DFT results

At the TASK level, vacant O site near the boundary between non-crystalline Al$_2$O$_3$ and non-crystalline InGaZn$_4$O$_7$ (interface 1, depth 1.0 Å into a-InGaZn$_4$O$_7$, CN(Al) = 1, CN(Ga) = 2, CN(Zn) = 1) (remark: one site in one model; the glass itself may hold the carrier; not converged with the cell's size; a lower structure may be missing; the same calculation in HSE06 missed its lab check) shows a (+2/0) charge transition level above the VBM of amorphous InGaZn$_4$O$_7$ of 1.92 eV.

At the HSE06 level, an O vacancy with added 2 H near the interface of amorphous HfO2 on amorphous InGaZn4O7 (1.8 Å into the amorphous HfO2 from interface 1) (remark: one site in one model; one charge is only metastable; this method missed its lab check) shows a (+2/0) charge transition level above the VBM of amorphous InGaZn$_4$O$_7$ of 3.41 eV.